We ran rVV10 on Al2S2ClBr (Cm, no. 8) (-1.2% (010) biaxial strain) and found that its lowest zone-center optical phonon frequency (negative if imaginary) is 55.09 cm^-1.